Ir1 La1 P1 in P213 was studied in DFT-r2SCAN, where its plasma energy equals 1.57 eV, its RMS Fermi velocity equals 2.12 ×10⁵ m/s and its λ × ρ0 equals 46.1 ×10⁻¹⁶ Ω m².
Within DFT-r2SCAN, Ga1 Ge3 Ni2 in C2221 is found to have a bulk elastic modulus of 127 GPa.
Within r2SCAN+rVV10, C11H16Ag4I4N4 in P2/c is found to have a density-of-states mass md* for holes of 4.6 mₑ, a Nv at 300 K of 2.5e+20 cm⁻³ and a ΔE(VB1–VB2) of 0.00 eV.
Within DFT-r2SCAN, Cu2 Ga1 S1 Te2 in Cc is found to have an occupation n_3d per Cu atom of 9.7, an occupied Cu 3d band centre relative to EF of -2.35 eV, an occupation n_4s per Ga atom of 1.1, an occupied Ga 4s band centre relative to EF of -7.32 eV, an occupation n_4p per Ga atom of 1.9 and an occupation n_5s per Te atom of 1.7.
Rh2 Sn2 Zn1 in P4/mbm was studied in DFT-r2SCAN, where its resistivity–mean free path product along the worst axis equals 27.2 ×10⁻¹⁶ Ω m².
Be1 F3 Rb1 in P212121 was studied in DFT-r2SCAN, where its ⟨q_Bader⟩(Rb) equals 0.92 e, its ⟨q_Bader⟩(Be) equals 1.78 e and its ⟨q_Bader⟩(F) equals -0.90 e.
Ca3 P4 Pd2 in C2/m was studied in DFT-r2SCAN, where its E_form equals -1.09 eV per atom.
FeCoRhGa in F-43m was studied in DFT-r2SCAN, where its slope of ln(magnetic moment) vs. ln(volume) equals 0.29 and its bulk modulus of elasticity equals 204 GPa.